Computed values

Sn on Ti's site in amorphous TiSi, mean over sites | RPBE on r²SCAN geometries (remark: not checked against measurements; a learned potential made the glass) | substitution energy (against bulk Sn and bulk Ti): 1.85 eV
P_Mo defect 2.5 Å below the Mo(111) surface | r²SCAN+rVV10 on rescaled rev-vdW-DF2 geometries (remark: the same calculation in rev-vdW-DF2 missed its lab check on pure metals) | substitution energy (P taken from gaseous PH3 minus 3/2 H2, Mo returned to solid Mo): 0.22 eV | segregation energy (from the like site 5.2 Å deep, negative if this site is favored): -0.03 eV
Al-terminated Al3Ta(110) with one Al atom in the surface plane replaced by Sn | rev-vdW-DF2 (remark: this method missed its lab check on pure metals) | substitution energy (Sn taken from solid α-Sn, Al returned to solid Al): -0.06 eV | segregation energy (from the like site 5.3 Å deep, negative if this site is favored): -1.12 eV
one P solute atom at a top-plane substitutional site of the Rh(211) stepped surface | rev-vdW-DF2 (remark: this method missed its lab check on pure metals) | substitution energy (P taken from gaseous PH3 minus 3/2 H2, Rh returned to solid Rh): -2.63 eV | segregation energy (from the like site 4.5 Å deep, negative if this site is favored): -2.26 eV
one silicon atom incorporated at the molybdenum lattice site 0.6 Å below the Mo3Si (110) surface terminated by silicon | rev-vdW-DF2 (remark: this method missed its lab check on pure metals) | substitution energy (Si taken from solid Si, Mo returned to solid Mo): 0.88 eV | segregation energy (from the like site 4.1 Å deep, negative if this site is favored): -0.17 eV
Ag in place of one Pt atom 4.0 Å below the Si-terminated PtSi(011) surface, axes b < a < c | RPBE on rescaled rev-vdW-DF2 geometries (remark: the same calculation in rev-vdW-DF2 missed its lab check on pure metals) | substitution energy (Ag taken from solid Ag, Pt returned to solid Pt): 2.20 eV
single Pt-for-Cu substitution in the uppermost atomic plane of Cu(111) | r²SCAN+rVV10 on rescaled rev-vdW-DF2 geometries (remark: the same calculation in rev-vdW-DF2 missed its lab check on pure metals) | substitution energy (Pt taken from solid Pt, Cu returned to solid Cu): -0.77 eV | segregation energy (from the like site 4.1 Å deep, negative if this site is favored): -0.11 eV
Mg_Si in NiSi(111) (Ni/Si-terminated, site depth 4.9 Å), lattice parameters b < a < c | rev-vdW-DF2 (remark: this method missed its lab check on pure metals) | substitution energy (Mg taken from solid Mg, Si returned to solid Si): 0.63 eV
Al_Pt defect 2.3 Å below the Pt(111) surface | r²SCAN+rVV10 on rescaled rev-vdW-DF2 geometries (remark: the same calculation in rev-vdW-DF2 missed its lab check on pure metals) | substitution energy (Al taken from solid Al, Pt returned to solid Pt): -3.20 eV | segregation energy (from the like site 4.6 Å deep, negative if this site is favored): -0.14 eV
Mg_Ti defect 2.2 Å below the Ti(0001) surface | r²SCAN+rVV10 on rescaled rev-vdW-DF2 geometries (remark: the same calculation in rev-vdW-DF2 missed its lab check on pure metals; magnetic, but relaxed without spin) | substitution energy (Mg taken from solid Mg, Ti returned to solid Ti): 0.73 eV
I_Ta defect 4.6 Å below the Ta(110) surface | RPBE on rescaled rev-vdW-DF2 geometries (remark: the same calculation in rev-vdW-DF2 missed its lab check on pure metals) | substitution energy (I taken from gaseous HI minus ½ H2, Ta returned to solid Ta): 2.43 eV
zinc incorporated at one Si lattice site 4.2 Å beneath the TaSi2(10-12) surface (Si-terminated) | rev-vdW-DF2 (remark: this method missed its lab check on pure metals) | substitution energy (Zn taken from solid Zn, Si returned to solid Si): 1.01 eV
Ta in place of one Si atom 4.4 Å below the Co/Si-terminated CoSi(100) surface | rev-vdW-DF2 (remark: this method missed its lab check on pure metals; the clean slab may be magnetic) | substitution energy (Ta taken from solid Ta, Si returned to solid Si): 1.25 eV
single Mg-for-Al substitution in the surface plane of NiAl(110) with mixed Al/Ni termination | RPBE on rescaled rev-vdW-DF2 geometries (remark: the same calculation in rev-vdW-DF2 missed its lab check on pure metals) | substitution energy (Mg taken from solid Mg, Al returned to solid Al): 0.38 eV | segregation energy (from the like site 4.2 Å deep, negative if this site is favored): -0.50 eV
Si_Sc in Al3Sc(111) (Al/Sc-terminated, site depth 0.2 Å) | BEEF-vdW on rescaled rev-vdW-DF2 geometries (remark: the same calculation in rev-vdW-DF2 missed its lab check on pure metals) | substitution energy (Si taken from solid Si, Sc returned to solid Sc): 2.34 eV | segregation energy (from the like site 4.9 Å deep, negative if this site is favored): -0.79 eV
Sn_Si defect in the terminating Si plane of the C54 TiSi2(111) surface, cell edges a₀ < b₀ < c₀ | rev-vdW-DF2 (remark: this method missed its lab check on pure metals; the clean surface is partly reconstructed) | substitution energy (Sn taken from solid α-Sn, Si returned to solid Si): -0.28 eV | segregation energy (from the like site 4.4 Å deep, negative if this site is favored): -1.58 eV
Ru(0001) with one Ru atom 2.1 Å below the surface replaced by F | RPBE on rescaled rev-vdW-DF2 geometries (remark: the same calculation in rev-vdW-DF2 missed its lab check on pure metals) | substitution energy (F taken from gaseous HF minus ½ H2, Ru returned to solid Ru): 4.65 eV | segregation energy (from the like site 4.2 Å deep, negative if this site is favored): 0.07 eV
Ag_W defect 4.4 Å below the W(110) surface | r²SCAN+rVV10 on rescaled rev-vdW-DF2 geometries (remark: the same calculation in rev-vdW-DF2 missed its lab check on pure metals) | substitution energy (Ag taken from solid Ag, W returned to solid W): 2.63 eV
N in place of one Ta atom 0.9 Å below the N-terminated ε-TaN(10-11) surface, N moves off-site on relaxation | BEEF-vdW on rescaled rev-vdW-DF2 geometries (remark: the same calculation in rev-vdW-DF2 missed its lab check on pure metals; metastable, as a structure with a displaced host atom lies over 1 eV lower) | substitution energy (N taken from gaseous NH3 minus 3/2 H2, Ta returned to solid Ta): 3.78 eV | segregation energy (from the like site 3.3 Å deep, negative if this site is favored): -1.92 eV
substitutional zinc on an tantalum site in a-TaC, arithmetic mean over sites | PBEsol on r²SCAN geometries (remark: not checked against measurements; a learned potential made the glass) | substitution energy (against bulk Zn and bulk Ta): 2.87 eV
δ-Ni2Si(100) slab in which one Si atom 3.5 Å below the Ni-terminated surface is replaced by B, lattice parameters b < a < c | RPBE on rescaled rev-vdW-DF2 geometries (remark: the same calculation in rev-vdW-DF2 missed its lab check on pure metals; the clean slab may be magnetic) | substitution energy (B taken from gaseous BH3 minus 3/2 H2, Si returned to solid Si): 0.43 eV
substitutional B at a lattice site 2.2 Å below the stepped Ir(211) surface, B moves off-site on relaxation | RPBE on rescaled rev-vdW-DF2 geometries (remark: the same calculation in rev-vdW-DF2 missed its lab check on pure metals; metastable, as the impurity lies over 1 eV lower away from the site) | substitution energy (B taken from gaseous BH3 minus 3/2 H2, Ir returned to solid Ir): 0.05 eV | segregation energy (from the like site 4.6 Å deep, negative if this site is favored): -0.63 eV
substitutional C at the Si site 5.4 Å below the Sc-terminated ScSi(010) surface, axes c < a < b | rev-vdW-DF2 (remark: this method missed its lab check on pure metals; run without spin, though it may be magnetic) | substitution energy (C taken from gaseous CH4 minus 2 H2, Si returned to solid Si): 3.19 eV
Ga_Co in CoAl(110) (Al/Co-terminated, site depth 0.2 Å) | r²SCAN+rVV10 on rescaled rev-vdW-DF2 geometries (remark: the same calculation in rev-vdW-DF2 missed its lab check on pure metals; the slab may have a lower magnetic state) | substitution energy (Ga taken from gaseous GaH3 minus 3/2 H2, Co returned to ferromagnetic solid Co): -1.89 eV | segregation energy (from the like site 4.1 Å deep, negative if this site is favored): -2.42 eV
Sb_Pd defect 4.5 Å below the Pd(111) surface | rev-vdW-DF2 (remark: this method missed its lab check on pure metals) | substitution energy (Sb taken from gaseous SbH3 minus 3/2 H2, Pd returned to solid Pd): -3.42 eV
Sn in place of one Ni atom in the top plane of the ferromagnetic Ni(111) surface | BEEF-vdW on rescaled rev-vdW-DF2 geometries (remark: the same calculation in rev-vdW-DF2 missed its lab check on pure metals) | substitution energy (Sn taken from solid α-Sn, Ni returned to ferromagnetic solid Ni): -1.45 eV | segregation energy (from the like site 4.0 Å deep, negative if this site is favored): -1.44 eV
substitutional molybdenum on an nickel site in a-Ni50Zr50, arithmetic mean over sites | RPBE on r²SCAN geometries (remark: not checked against measurements; a learned potential made the glass; only 2 sites gave a value) | substitution energy (against bulk Mo and bulk Ni): 1.38 eV
bromine incorporated at one Si lattice site 0.5 Å beneath the Si-terminated (112) surface of MoSi2 (tetragonal), Br moves off-site on relaxation | r²SCAN+rVV10 on rescaled rev-vdW-DF2 geometries (remark: the same calculation in rev-vdW-DF2 missed its lab check on pure metals) | substitution energy (Br taken from gaseous HBr minus ½ H2, Si returned to solid Si): -0.54 eV | segregation energy (from the like site 4.4 Å deep, negative if this site is favored): -4.60 eV
Si-terminated ZrSi2(021) with one Si atom in the surface plane replaced by Mo, axes c < a < b | rev-vdW-DF2 (remark: this method missed its lab check on pure metals) | substitution energy (Mo taken from solid Mo, Si returned to solid Si): 2.73 eV | segregation energy (from the like site 5.6 Å deep, negative if this site is favored): 0.66 eV
substitutional Ta at the Co site 0.7 Å below the Si-terminated CoSi2(111) surface | BEEF-vdW on rescaled rev-vdW-DF2 geometries (remark: the same calculation in rev-vdW-DF2 missed its lab check on pure metals; the thin clean slab is slightly more stable with its upper planes slid) | substitution energy (Ta taken from solid Ta, Co returned to ferromagnetic solid Co): 1.46 eV | segregation energy (from the like site 3.8 Å deep, negative if this site is favored): -0.74 eV
substitutional lanthanum on an tantalum site in a-Ta2N, arithmetic mean over sites | RPBE on r²SCAN geometries (remark: not checked against measurements; a learned potential made the glass) | substitution energy (against bulk La and bulk Ta): 1.44 eV
one copper atom incorporated at the ruthenium lattice site 0.2 Å below the ruthenium/silicon-terminated (110) surface of RuSi with the CsCl-type structure | rev-vdW-DF2 (remark: this method missed its lab check on pure metals) | substitution energy (Cu taken from solid Cu, Ru returned to solid Ru): 0.93 eV | segregation energy (from the like site 4.2 Å deep, negative if this site is favored): -1.24 eV